Calculated properties

Compound & Space group & System & Method & Result \\
\hline
Hg3ZnTe4 & P-4m2 & +2.4% biaxial strain in the (001) plane, other dimensions held & LDA & nearest-neighbor distance averaged over all atoms 2.773 Å; shortest Zn nearest-neighbour distance 2.685 Å; largest Zn–ligand distance in the first coordination shell 2.685 Å \\
Hf2TiN3 & P-3m1 & - & GGA-PBE & average volume per atom 11 Å^3/atom \\
GaBAs2 & R3m & at 12 GPa & GGA-PBE & (V − V0)/V0 -10.69 % \\
NbWIr6 & P-6m2 & -1% uniaxial strain along [0001] & rSCAN & density of states N(E) averaged over approximately EF ± 0.2 eV 0.420 states/eV per atom \\